First-principles data

Compound	Case	Theory	Remark	Reactive adsorption energy from the gas (negative if exothermic) [eV]
SiMe3F adsorbed on bare α-Al2O3(0001)	coverage 0.73 per nm², reacted: split into SiC2H6F (on Al and O) and CH3 (on Al), 1 Si-C bond opened	HSE06-D3//r2SCAN+rVV10	not checked against measurements; other products may be lower	-1.70